Computed values

We ran r2SCAN0 on ordered CaZn$_{0.5}$Cd$_{0.5}$As$_{0.25}$P$_{0.75}$ (Pm) (remark: doubtful: it includes the strain energy of another functional's geometry) and found that its energy of mixing from Ca2ZnCdP2 and Ca2ZnCdAs2 in the P2/m structure is 0.400 meV/atom.